Computed values

Q: What does PBEsol on HSE06 geometries give for a nitrogen substitutional on carbon next to a carbon-site vacancy in zinc-blende SiC (3C structure, spin-1/2 center with net charge 0 and roughly Cs symmetry)?
A: The total spin population on the C atoms is 0.36 electrons, the total spin population on the N atoms is 0.00 electrons and the total spin population on the Si atoms is 0.64 electrons.